Simulation summary

formula	symmetry	system	functional	remark	result
titanium niobium carbide (TiNbC2)	#123	(110) surface plane, 6.6 Å film	PET-OMAD-S (machine-learned potential)	-	surface energy σ 1.77 J/m^2
ordered Sc0.5Al0.5N	#12	neutral nitrogen monovacancy, under +1% of biaxial strain in the (11-20) plane ({110} on the underlying cubic axes), 36-atom cell, from the pure elements	DFT-LDA	doubtful: it includes the strain energy of another functional's geometry	energy of formation 4.35 eV